Al2AsSb [P3m1] by GGA-PBE (remark: doubtful: it includes the strain energy of another functional's geometry) → E$_{f}$ -0.28 eV/atom
monoclinic NbWS$_{4}$ [No. 6] by rev-vdW-DF2 → E$_{f}$ -1.17 eV/atom